crystal & case & functional & remark & E$_t$ − E$_v$ (+1/0), Si$_{0.5}$Ge$_{0.5}$ [eV] \\
\hline
near-interface Ge vacancy in SiO$_2$/Si$_{0.5}$Ge$_{0.5}$(001) (Si$_{0.5}$Ge$_{0.5}$ pseudomorphic to Si) & distance into Si$_{0.5}$Ge$_{0.5}$ from interface 2: 9.0 Å, first coordination shell of 2 Ge and 2 Si & HISS & one site in one model; one charge is only metastable; a nearby site is lower; a lower state of another sort isn't counted; the same calculation in HSE06 missed its lab check & -0.05 \\